First-principles data

Ag1 F6 Rb2 Tl1 (space group Fm-3m); HSE; net magnetization: 0.00 μB per atom
Be1 Cs2 H4 (space group C2/m); r2SCAN+rVV10; net magnetization: 0.00 μB per atom
MnFe5Si2 (space group P4/mmm); r²SCAN; net magnetization: 0.00 μB per atom
Au1 Ba1 K3 Mg1 (space group P4/nmm); r²SCAN; net magnetization: 0.07 μB per atom
Ge1 Hf2 Se1 Te1 (space group R3m); r2SCAN+rVV10; net magnetization: 0.00 μB per atom
Bi1 Cl3 (space group R-3); r2SCAN+rVV10; net magnetization: 0.00 μB per atom
hexagonal YAlO3; r²SCAN; net magnetization: 0.00 μB per atom
Br4 Li1 Na1 Zn1 (space group I-4); r2SCAN+rVV10; net magnetization: 0.00 μB per atom
monoclinic Li2MnO3; r2SCAN+U (remark: the magnetic order is undecided); net magnetization: 0.00 μB per atom
Cl2 La2 Si1 (space group R-3m); r2SCAN+D4; net magnetization: 0.00 μB per atom
Pt4Zn3Al (space group I4/mmm); r²SCAN; net magnetization: 0.00 μB per atom
alpha-As2Te3; r2SCAN+rVV10; net magnetization: 0.00 μB per atom